Calculated properties

According to PBE+D3(BJ), a sheet of Cd2AsI (P3m1) (1 layer) has an E_f of -0.19 eV/atom.

At the PBE level, Ga4Al3N4P3 (Cm) (remark: doubtful: it includes the strain energy of another functional's geometry) shows an E_f of -0.48 eV/atom.

According to LDA, a sheet of PdTa2S4Se2 (C2/m) (1 layer) (remark: doubtful: it includes the strain energy of another functional's geometry) has an E_f of -0.87 eV/atom.

According to PBEsol, the tantalum molybdenum carbide TaMoC2 (P-6m2) has an E_f of -0.24 eV/atom.

At the MACE-MPA-0 (machine-learned potential) level, Pb3SO6 (P2_1/m) (remark: doubtful: it includes the strain energy of another functional's geometry) shows an E_f of -1.49 eV/atom. When it is measured, the formation enthalpy is -334.4 kcal/mol, or -1.45 eV/atom (298 K).

At the r²SCAN level, Hf3CN2 (P-3m1) shows an E_f of -1.77 eV/atom.

At the PET-OMAD-S (machine-learned potential) level, In6AlP5As2 (R3m) shows an E_f of -0.23 eV/atom.

According to PBE, Cd3SSeTe (P3m1) (remark: doubtful: it includes the strain energy of another functional's geometry) has an E_f of -0.52 eV/atom.

At the PET-OMat-S (machine-learned potential) level, Si7C3Ge4 (R3m) shows an E_f of 0.37 eV/atom.

According to PBEsol, Al2CS (R3m) has an E_f of 0.05 eV/atom.

According to LDA, rock salt TiC (Fm-3m) (remark: doubtful: it includes the strain energy of another functional's geometry) has an E_f of -0.90 eV/atom. In the lab, it shows a formation enthalpy of -0.954 eV/atom (298.15 K, oxygen bomb calorimetry).

According to PET-OMat-S (machine-learned potential), Al4Ga2As3I3 (Cm) (remark: doubtful: it includes the strain energy of another functional's geometry) has an E_f of -0.20 eV/atom.